Simulation summary

Q: What does GGA-PBEsol give for KGdSeS (space group P2/m)?
A: The K-site bond length averaged over the 6 nearest neighbours is 3.230 Å.

Q: What does GGA-PBEsol give for KO2I (space group C2/c)?
A: The K-site bond length averaged over the 6 nearest neighbours is 2.741 Å.